Simulation summary

Compound & Symmetry & Case & Method & Remark & Result \\
\hline
LiTl$_2$TiCl$_6$ & R$\bar{3}$, #148 & - & PBEsol+DMFT & - & largest lasting moment of a d shell in the paramagnet 0.991 μB; largest instantaneous moment of a d shell 1.382 μB \\
Ru5Co7 & P-6m2 & - & PBEsol+DMFT & - & largest lasting moment of a d shell in the paramagnet 0.898 μB; largest instantaneous moment of a d shell 1.683 μB \\
Ti$_3$TaRu$_2$ & P4/mmm, #123 & neutral vacancy on the titanium sublattice (8-fold site), 24 atoms per supercell & PBEsol+DMFT & - & largest lasting moment of a d shell in the paramagnet 0.103 μB; largest instantaneous moment of a d shell 1.587 μB \\
TaV$_2$Fe$_3$ & P4/mmm, #123 & - & PBEsol+DMFT & - & largest lasting moment of a d shell in the paramagnet 0.374 μB; largest instantaneous moment of a d shell 1.824 μB \\
LiCu2GaS4 & Fmm2 & - & PBEsol+DMFT & - & largest lasting moment of a d shell in the paramagnet 0.055 μB; largest instantaneous moment of a d shell 0.534 μB; mass enhancement of the quasiparticles 1.043 \\
Cr$_2$Al (10$\bar{1}$0) & P$\bar{3}$m1, #164 & slab thickness = 3.5 Å & PBEsol+DMFT & - & largest lasting moment of a d shell in the paramagnet 0.306 μB; largest instantaneous moment of a d shell 2.019 μB; mass enhancement of the quasiparticles 1.331 \\
A15 Nb$_3$Rh & - & - & PBEsol+DMFT & - & largest lasting moment of a d shell in the paramagnet 0.089 μB; largest instantaneous moment of a d shell 1.732 μB \\
Rb$_3$CrH$_6$ & Fm$\bar{3}$m, #225 & cesium on the rubidium site (12-fold site), 1/12 substitution & PBEsol+DMFT & - & largest lasting moment of a d shell in the paramagnet 3.307 μB; largest instantaneous moment of a d shell 3.483 μB \\
CuAl2-type Ta$_2$Ni & - & germanium on the nickel site, dopant: Ge, 25% & PBEsol+DMFT & - & largest lasting moment of a d shell in the paramagnet 0.062 μB; largest instantaneous moment of a d shell 1.092 μB \\
SrCoIrGe2 & F222 & - & PBEsol+DMFT & - & largest lasting moment of a d shell in the paramagnet 0.126 μB; largest instantaneous moment of a d shell 1.406 μB; mass enhancement of the quasiparticles 1.199 \\
TiVN (11$\bar{2}$0) & P3m1, #156 & slab thickness = 4.3 Å & PBEsol+DMFT & - & largest lasting moment of a d shell in the paramagnet 0.327 μB; largest instantaneous moment of a d shell 1.888 μB; mass enhancement of the quasiparticles 1.279 \\
MnZnF$_4$ & Pnc2, #30 & neutral interstitial manganese, 24 atoms per supercell & PBEsol+DMFT & not the ground state & largest lasting moment of a d shell in the paramagnet 4.923 μB; largest instantaneous moment of a d shell 4.931 μB \\
MnRhTe (110) & F$\bar{4}$3m, #216 & slab thickness = 10.7 Å & PBEsol+DMFT & - & largest lasting moment of a d shell in the paramagnet 3.968 μB; largest instantaneous moment of a d shell 4.052 μB \\
chromium monocarbide & Cmcm, #63 & - & PBEsol+DMFT & - & largest lasting moment of a d shell in the paramagnet 0.137 μB; largest instantaneous moment of a d shell 1.834 μB; mass enhancement of the quasiparticles 1.188 \\
Pd3AuSb8 & R-3 & (0001) surface, 11.3 Å film & PBEsol+DMFT & - & largest lasting moment of a d shell in the paramagnet 0.026 μB; largest instantaneous moment of a d shell 0.751 μB; mass enhancement of the quasiparticles 1.009 \\
ZnCrAlS4 & Imma & - & PBEsol+DMFT & - & largest lasting moment of a d shell in the paramagnet 3.135 μB; largest instantaneous moment of a d shell 3.334 μB \\